Calculated properties

We ran PET-OMat-S (machine-learned potential) on monoclinic Mo4W2NbTa (P2/m, no. 10) and found that its cell volume per atom is 16 A^3/atom.